First-principles data

According to LDA, YInGa2Al4O12 [R3] (remark: doubtful: it includes the strain energy of another functional's geometry) has a ΔH$_{mix}$ relative to YGaAl$_{2}$O$_{6}$ (R32) and InGaAl$_{2}$O$_{6}$ (R32) of -2.173 meV per atom.